First-principles data

When the platinum phosphide Pt$_{5}$P$_{2}$ [C2/c] is calculated with LDA (remark: doubtful: it includes the strain energy of another functional's geometry), the formation energy from the elements is -0.41 eV/atom.

We ran HSE06 on a neutral Al-on-Zn antisite in LaZnAl [Pnma] (24-atom cell, from the pure elements) (remark: doubtful: it includes the strain energy of another functional's geometry) and found that its ΔE$_{f}$ is 0.01 eV.